DFT results

crystal; symmetry; system; theory; interfacial adhesion work W_adh with Ru(0001) at the r²SCAN+rVV10 level [J/m²]
V2WC3; P63/mmc; partner: Ru(0001), face: (0 0 1); r2SCAN+rVV10; 6.36